First-principles data

Calculations on gaseous Ru(acac)3 (name: tris(acetylacetonato)ruthenium) with binary-encounter-Bethe (BEB) theory on Hartree-Fock orbitals with an ωB97M-V threshold (remark: not checked against measurements; Hartree-Fock's electronic state may differ from DFT's) yield a total electron impact ionisation cross-section at 50 eV of 42.4 Å², a total electron impact ionisation cross-section at 70 eV of 46.2 Å², a total electron impact ionisation cross-section at 100 eV of 46.1 Å², a total electron impact ionisation cross-section at 200 eV of 38.0 Å², a total electron impact ionisation cross-section at 500 eV of 23.0 Å² and a total electron impact ionisation cross-section at 1000 eV of 14.1 Å². With binary-encounter-Bethe (BEB) theory on Hartree-Fock orbitals with an ωB97M-V threshold, we obtain for gaseous BH(OiPr) (name: hydrido(isopropoxo)boron) (remark: not checked against measurements) a total electron impact ionisation cross-section at 50 eV of 10.5 Å², a total electron impact ionisation cross-section at 70 eV of 11.3 Å², a total electron impact ionisation cross-section at 100 eV of 11.1 Å², a total electron impact ionisation cross-section at 200 eV of 8.94 Å², a total electron impact ionisation cross-section at 500 eV of 5.30 Å² and a total electron impact ionisation cross-section at 1000 eV of 3.23 Å². With binary-encounter-Bethe (BEB) theory on Hartree-Fock orbitals with an ωB97M-V threshold, we obtain for gaseous Hf(NEt2) (name: (diethylamido)hafnium) (remark: not checked against measurements; Hartree-Fock's electronic state may differ from DFT's) a total electron impact ionisation cross-section at 50 eV of 18.6 Å², a total electron impact ionisation cross-section at 70 eV of 19.0 Å², a total electron impact ionisation cross-section at 100 eV of 18.1 Å², a total electron impact ionisation cross-section at 200 eV of 14.0 Å², a total electron impact ionisation cross-section at 500 eV of 8.06 Å² and a total electron impact ionisation cross-section at 1000 eV of 4.86 Å². With binary-encounter-Bethe (BEB) theory on Hartree-Fock orbitals with an ωB97M-V threshold, we obtain for gaseous W(CO)4(PH3) (name: tetracarbonyl(phosphine)tungsten) (remark: not checked against measurements; Hartree-Fock's electronic state may differ from DFT's) a total electron impact ionisation cross-section at 50 eV of 19.2 Å², a total electron impact ionisation cross-section at 70 eV of 20.7 Å², a total electron impact ionisation cross-section at 100 eV of 20.5 Å², a total electron impact ionisation cross-section at 200 eV of 16.7 Å², a total electron impact ionisation cross-section at 500 eV of 10.1 Å² and a total electron impact ionisation cross-section at 1000 eV of 6.20 Å². With binary-encounter-Bethe (BEB) theory on Hartree-Fock orbitals with an ωB97M-V threshold, we obtain for gaseous ZnMe (name: methylzinc) (remark: not checked against measurements) a total electron impact ionisation cross-section at 50 eV of 6.30 Å², a total electron impact ionisation cross-section at 70 eV of 6.50 Å², a total electron impact ionisation cross-section at 100 eV of 6.26 Å², a total electron impact ionisation cross-section at 200 eV of 5.09 Å², a total electron impact ionisation cross-section at 500 eV of 3.21 Å² and a total electron impact ionisation cross-section at 1000 eV of 2.05 Å². Calculations on gaseous 4-MeOC6H4NH2 (name: 4-methoxyaniline) with binary-encounter-Bethe (BEB) theory on Hartree-Fock orbitals with an ωB97M-V threshold (remark: not checked against measurements) yield a total electron impact ionisation cross-section at 50 eV of 17.4 Å², a total electron impact ionisation cross-section at 70 eV of 18.7 Å², a total electron impact ionisation cross-section at 100 eV of 18.4 Å², a total electron impact ionisation cross-section at 200 eV of 14.9 Å², a total electron impact ionisation cross-section at 500 eV of 8.83 Å² and a total electron impact ionisation cross-section at 1000 eV of 5.38 Å². Calculations on gaseous GeMe2(NH2) (name: amidodimethylgermanium) with binary-encounter-Bethe (BEB) theory on Hartree-Fock orbitals with an ωB97M-V threshold (remark: not checked against measurements) yield a total electron impact ionisation cross-section at 50 eV of 11.7 Å², a total electron impact ionisation cross-section at 70 eV of 12.1 Å², a total electron impact ionisation cross-section at 100 eV of 11.6 Å², a total electron impact ionisation cross-section at 200 eV of 9.02 Å², a total electron impact ionisation cross-section at 500 eV of 5.19 Å² and a total electron impact ionisation cross-section at 1000 eV of 3.12 Å². With binary-encounter-Bethe (BEB) theory on Hartree-Fock orbitals with an ωB97M-V threshold, we obtain for gaseous W(NMe2) (name: (dimethylamido)tungsten) (remark: not checked against measurements; Hartree-Fock's electronic state may differ from DFT's) a total electron impact ionisation cross-section at 50 eV of 13.2 Å², a total electron impact ionisation cross-section at 70 eV of 13.5 Å², a total electron impact ionisation cross-section at 100 eV of 12.9 Å², a total electron impact ionisation cross-section at 200 eV of 10.1 Å², a total electron impact ionisation cross-section at 500 eV of 5.87 Å² and a total electron impact ionisation cross-section at 1000 eV of 3.55 Å². Calculations on gaseous Nb(OEt)2 (name: diethoxoniobium) with binary-encounter-Bethe (BEB) theory on Hartree-Fock orbitals with an ωB97M-V threshold (remark: not checked against measurements; Hartree-Fock's electronic state may differ from DFT's) yield a total electron impact ionisation cross-section at 50 eV of 17.6 Å², a total electron impact ionisation cross-section at 70 eV of 18.8 Å², a total electron impact ionisation cross-section at 100 eV of 18.5 Å², a total electron impact ionisation cross-section at 200 eV of 15.0 Å², a total electron impact ionisation cross-section at 500 eV of 8.92 Å² and a total electron impact ionisation cross-section at 1000 eV of 5.44 Å². With binary-encounter-Bethe (BEB) theory on Hartree-Fock orbitals with an ωB97M-V threshold, we obtain for gaseous CoCp(C2H4) (name: (cyclopentadienyl)(ethylene)cobalt) (remark: not checked against measurements; Hartree-Fock's electronic state may differ from DFT's) a total electron impact ionisation cross-section at 50 eV of 17.5 Å², a total electron impact ionisation cross-section at 70 eV of 18.6 Å², a total electron impact ionisation cross-section at 100 eV of 18.3 Å², a total electron impact ionisation cross-section at 200 eV of 14.9 Å², a total electron impact ionisation cross-section at 500 eV of 9.06 Å² and a total electron impact ionisation cross-section at 1000 eV of 5.59 Å². Calculations on gaseous W(CO)4(CNMe) (name: tetracarbonyl(methyl isocyanide)tungsten) with binary-encounter-Bethe (BEB) theory on Hartree-Fock orbitals with an ωB97M-V threshold (remark: not checked against measurements; its ionization threshold is unsure; Hartree-Fock's electronic state may differ from DFT's) yield a total electron impact ionisation cross-section at 50 eV of 20.8 Å², a total electron impact ionisation cross-section at 70 eV of 22.5 Å², a total electron impact ionisation cross-section at 100 eV of 22.4 Å², a total electron impact ionisation cross-section at 200 eV of 18.5 Å², a total electron impact ionisation cross-section at 500 eV of 11.3 Å² and a total electron impact ionisation cross-section at 1000 eV of 6.93 Å². With binary-encounter-Bethe (BEB) theory on Hartree-Fock orbitals with an ωB97M-V threshold, we obtain for gaseous Sc(OMe)2 (name: dimethoxoscandium) (remark: not checked against measurements; Hartree-Fock's electronic state may differ from DFT's) a total electron impact ionisation cross-section at 50 eV of 11.9 Å², a total electron impact ionisation cross-section at 70 eV of 12.7 Å², a total electron impact ionisation cross-section at 100 eV of 12.4 Å², a total electron impact ionisation cross-section at 200 eV of 10.1 Å², a total electron impact ionisation cross-section at 500 eV of 6.07 Å² and a total electron impact ionisation cross-section at 1000 eV of 3.71 Å².